Computed values

Q: What does DFT (PBEsol) give for Ge3C (space group P3m1)?
A: The lattice constant a is 3.603 Å, the lattice constant c is 12.21 Å, the density is 5.563 g/cm³, the mean distance to the nearest neighbour is 2.124 Å and the shortest distance between two atoms is 1.991 Å.

Q: What does DFT (PBEsol) give for Au4PbSiP4 (space group Amm2)?
A: The mean distance from Si to its 9 nearest neighbours is 3.010 Å.